DFT results

P on N's site next to interstitial Ga in wurtzite GaN [P63mc] (charge +1, C1 symmetry, atom: the defect's P, with 5 Ga as neighbours) was studied in r2SCAN, where its single-atom (Einstein) wavenumber (stiffest axis, with all other atoms held) equals 462 cm-1, its single-atom (Einstein) wavenumber (middle axis, with all other atoms held) equals 390 cm-1 and its single-atom (Einstein) wavenumber (softest axis, with all other atoms held) equals 374 cm-1.
Within r2SCAN, a defect pair of N replacing O and Sc replacing Hf in polar orthorhombic HfO$_2$ [Pca2$_1$] (charge +3, at a 3-fold site of O, C1 symmetry, atom: the defect's N, with 2 O, 1 Sc and 1 Hf as neighbours) is found to have a single-atom (Einstein) wavenumber (stiffest axis, with all other atoms held) of 916 cm-1, a single-atom (Einstein) wavenumber (middle axis, with all other atoms held) of 722 cm-1 and a single-atom (Einstein) wavenumber (softest axis, with all other atoms held) of 421 cm-1.
Within RPBE at r²SCAN's lattice, a defect pair of a Ga-on-As antisite defect and S replacing As in zinc-blende GaAs (charge +1, Cs symmetry, atom: the defect's S, with 4 Ga as neighbours) (remark: the ground state's spin is unsure) is found to have a single-atom (Einstein) wavenumber (stiffest axis, with all other atoms held, 64-site cell, one k-point) of 255 cm-1.
Within r2SCAN, C on B's site next to a vacancy of N in BN [F-43m] (charge +1, C3v symmetry, atom: the defect's C, with 3 N as neighbours) is found to have a single-atom (Einstein) wavenumber (stiffest axis, with all other atoms held) of 914 cm-1, a single-atom (Einstein) wavenumber (middle axis, with all other atoms held) of 908 cm-1 and a single-atom (Einstein) wavenumber (softest axis, with all other atoms held) of 645 cm-1.
A defect pair of P replacing Si and S replacing C in 4H-SiC [P6$_3$mc] (4H polytype, charge +1, Cs symmetry, atom: the defect's P, with 3 C and 3 Si as neighbours) was studied in r2SCAN, where its single-atom (Einstein) wavenumber (stiffest axis, with all other atoms held) equals 533 cm-1, its single-atom (Einstein) wavenumber (middle axis, with all other atoms held) equals 529 cm-1 and its single-atom (Einstein) wavenumber (softest axis, with all other atoms held) equals 367 cm-1.
N on O's site next to Sc on Hf's site in HfZrO4 [Pc] (polar orthorhombic phase, Hf and Zr in alternate (001) planes, charge +3, at a 3-fold site of O, C1 symmetry, atom: the defect's N, with 2 O, 1 Sc and 1 Hf as neighbours) was studied in r2SCAN, where its single-atom (Einstein) wavenumber (stiffest axis, with all other atoms held) equals 919 cm-1, its single-atom (Einstein) wavenumber (middle axis, with all other atoms held) equals 724 cm-1 and its single-atom (Einstein) wavenumber (softest axis, with all other atoms held) equals 411 cm-1.
A defect pair of a B substitutional and an interstitial Mn atom in diamond cubic Si [Fd-3m] (charge 0, Cs but nearly C3v symmetry, atom: the defect's B, with 4 Si and 1 Mn as neighbours) was studied in r2SCAN, where its single-atom (Einstein) wavenumber (stiffest axis, with all other atoms held) equals 619 cm-1, its single-atom (Einstein) wavenumber (middle axis, with all other atoms held) equals 478 cm-1 and its single-atom (Einstein) wavenumber (softest axis, with all other atoms held) equals 472 cm-1.
Within r2SCAN, a defect pair of an Al substitutional and an interstitial F atom in diamond-cubic Ge (at the measured lattice, charge -2, C3v symmetry, atom: the defect's F, with 1 Al and 9 Ge as neighbours) is found to have a single-atom (Einstein) wavenumber (stiffest axis, with all other atoms held) of 413 cm-1, a single-atom (Einstein) wavenumber (middle axis, with all other atoms held) of 236 cm-1 and a single-atom (Einstein) wavenumber (softest axis, with all other atoms held) of 235 cm-1.
Within r2SCAN, N on O's site next to Zr on La's site in hexagonal La2O3 [P-3m1] (charge +3, at a 4-fold site of O, C1 symmetry, atom: the defect's N, with 1 O, 1 Zr and 3 La as neighbours) is found to have a single-atom (Einstein) wavenumber (stiffest axis, with all other atoms held) of 817 cm-1, a single-atom (Einstein) wavenumber (middle axis, with all other atoms held) of 366 cm-1 and a single-atom (Einstein) wavenumber (softest axis, with all other atoms held) of 283 cm-1.
Al replacing Zr in monoclinic ZrO$_2$ (charge -1, C1 symmetry, atom: the defect's Al, with 6 O as neighbours) was studied in PBEsol at r²SCAN's lattice, where its single-atom (Einstein) wavenumber (stiffest axis, with all other atoms held) equals 381 cm-1.